Calculated properties

| Crystal | Symmetry | Case | Functional | Remark | Result |
|---|---|---|---|---|---|
| cubic TiScPbBaO<sub>6</sub> | F-43m, #216 | - | SevenNet-l3i5 (machine-learned potential) | - | lowest zone-centre optic mode frequency (negative when imaginary) -130.7 cm⁻¹ |
| rhombohedral carbonyl sulfide (COS) | R3m, #160 | at 1 GPa | LDA | - | lowest zone-centre optic mode frequency (negative when imaginary) 135.9 cm⁻¹ |
| C6H2F4 | P21/c | at 2 GPa | HSE06+D3(BJ) | - | lowest zone-centre optic mode frequency (negative when imaginary) 40.70 cm⁻¹ |
| cubic Ti<sub>3</sub>ZnLi<sub>2</sub>O<sub>8</sub> | P2<sub>1</sub>3, #198 | - | r²SCAN | - | lowest zone-centre optic mode frequency (negative when imaginary) 96.35 cm⁻¹; mean electronic dielectric constant ε<sub>∞</sub> 4.590; direction-averaged n(0) 2.143; optical birefringence (extraordinary minus ordinary) 0.000 |
| tetragonal AlPd<sub>2</sub>Mn | I4/mmm, #139 | - | PBEsol | - | lowest zone-centre optic mode frequency (negative when imaginary) 100.2 cm⁻¹ |
| tetragonal AuCuLaGe<sub>2</sub> | I-4m2, #119 | - | HSE06 | - | lowest zone-centre optic mode frequency (negative when imaginary) 39.77 cm⁻¹ |
| tetragonal Sn<sub>2</sub>AgCa | P4/nmm, #129 | - | PET-MAD-S 1.6 (machine-learned potential) | - | lowest zone-centre optic mode frequency (negative when imaginary) 29.82 cm⁻¹ |
| zinc-blende GaSb | F-43m | -2.4% biaxial strain in the (001) plane, other dimensions held | PET-OMAD-S (machine-learned potential) | - | lowest zone-centre optic mode frequency (negative when imaginary) 227.8 cm⁻¹ |
| tetragonal CrV<sub>4</sub>S<sub>4</sub> | I4/m, #87 | - | PET-OMat-S (machine-learned potential) | - | lowest zone-centre optic mode frequency (negative when imaginary) 156.5 cm⁻¹ |
| cubic Ni<sub>3</sub>Mo | Pm-3n, #223 | - | PET-OMat-S (machine-learned potential) | - | lowest zone-centre optic mode frequency (negative when imaginary) 109.2 cm⁻¹ |
| Mo2RhNi | P4/mmm | - | HSE06 | - | lowest zone-centre optic mode frequency (negative when imaginary) 134.2 cm⁻¹ |
| rhombohedral GeSc<sub>2</sub>Se<sub>2</sub>Te<sub>2</sub> | R-3m, #166 | - | PBEsol | - | lowest zone-centre optic mode frequency (negative when imaginary) 16.67 cm⁻¹ |
| cubic potassium thioarsenate (K<sub>3</sub>AsS<sub>4</sub>) | I-43m, #217 | - | PET-MAD-S 1.6 (machine-learned potential) | - | lowest zone-centre optic mode frequency (negative when imaginary) 61.41 cm⁻¹ |
| tetragonal AuNi<sub>9</sub>Sb<sub>2</sub> | P4/mmm, #123 | - | SevenNet-l3i5 (machine-learned potential) | - | lowest zone-centre optic mode frequency (negative when imaginary) 66.65 cm⁻¹ |
| orthorhombic Hg<sub>4</sub>Cd<sub>4</sub>Se<sub>7</sub>Te | Pmm2, #25 | - | PET-OMat-S (machine-learned potential) | - | lowest zone-centre optic mode frequency (negative when imaginary) 19.72 cm⁻¹ |
| tetragonal Ga<sub>4</sub>InNaSe<sub>8</sub> | P-42m, #111 | - | PET-OMAD-S (machine-learned potential) | - | lowest zone-centre optic mode frequency (negative when imaginary) -49.35 cm⁻¹ |
| orthorhombic Ni<sub>5</sub>MoNb<sub>6</sub> | Immm, #71 | - | MACE-MPA-0 (machine-learned potential) | - | lowest zone-centre optic mode frequency (negative when imaginary) -103.4 cm⁻¹ |
| orthorhombic Cu<sub>7</sub>Pt<sub>3</sub> | Amm2, #38 | - | EAM (force field) | - | lowest zone-centre optic mode frequency (negative when imaginary) 78.37 cm⁻¹ |
| orthorhombic Pt<sub>5</sub>Hf<sub>3</sub> | Pbam, #55 | - | PBEsol | - | lowest zone-centre optic mode frequency (negative when imaginary) 14.67 cm⁻¹ |
| tetragonal Sc<sub>2</sub>Y<sub>2</sub>Ge<sub>2</sub>N | I4/mmm, #139 | - | PET-OMAD-S (machine-learned potential) | - | lowest zone-centre optic mode frequency (negative when imaginary) 103.3 cm⁻¹ |
| monoclinic C<sub>18</sub>H<sub>8</sub>N<sub>4</sub>O<sub>2</sub> | C2/m, #12 | at 2 GPa | r²SCAN+D3(BJ) | - | lowest zone-centre optic mode frequency (negative when imaginary) 65.65 cm⁻¹ |
| orthorhombic Sc<sub>5</sub>AsS<sub>4</sub> | Immm, #71 | - | MACE-MPA-0 (machine-learned potential) | - | lowest zone-centre optic mode frequency (negative when imaginary) 85.96 cm⁻¹ |
| tetragonal Ni<sub>6</sub>CrY | P4/mmm, #123 | - | PBEsol | - | lowest zone-centre optic mode frequency (negative when imaginary) 102.6 cm⁻¹ |
| tetragonal SbB<sub>4</sub>N<sub>5</sub> | I-4, #82 | - | GFN1-xTB (tight binding) | - | lowest zone-centre optic mode frequency (negative when imaginary) 212.7 cm⁻¹ |
| orthorhombic AgPd<sub>2</sub>Sr<sub>2</sub> | Immm, #71 | - | PBEsol | - | lowest zone-centre optic mode frequency (negative when imaginary) 71.30 cm⁻¹ |
| rhombohedral HgRb<sub>4</sub>P<sub>2</sub> | R-3m, #166 | - | PET-OMAD-S (machine-learned potential) | - | lowest zone-centre optic mode frequency (negative when imaginary) 34.85 cm⁻¹ |
| tetragonal Ru<sub>2</sub>V<sub>2</sub>Ti<sub>2</sub>ZrHf | P-4m2, #115 | - | PBEsol | not the ground state | lowest zone-centre optic mode frequency (negative when imaginary) 100.8 cm⁻¹ |
| PbZrN2 | R-3m | - | PBEsol | doubtful: two programs disagree under PBEsol | lowest zone-centre optic mode frequency (negative when imaginary) -72.60 cm⁻¹ |
| monoclinic Zn<sub>8</sub>S<sub>6</sub>TeSe | Pm, #6 | - | PET-OMAD-S (machine-learned potential) | - | lowest zone-centre optic mode frequency (negative when imaginary) 41.04 cm⁻¹ |
| orthorhombic Al<sub>2</sub>In<sub>3</sub>P<sub>3</sub>Sb<sub>2</sub> | Imm2, #44 | - | PET-OMat-S (machine-learned potential) | - | lowest zone-centre optic mode frequency (negative when imaginary) 42.25 cm⁻¹ |
| tetragonal Bi<sub>2</sub>GdO<sub>4</sub>Cl | P4/mmm, #123 | ε<sub>biax</sub> = -3% in the (001) plane | HSE06 | - | lowest zone-centre optic mode frequency (negative when imaginary) 61.53 cm⁻¹ |
| monoclinic In<sub>2</sub>Ni<sub>2</sub>Eu | C2/m, #12 | - | PBEsol | - | lowest zone-centre optic mode frequency (negative when imaginary) 80.88 cm⁻¹ |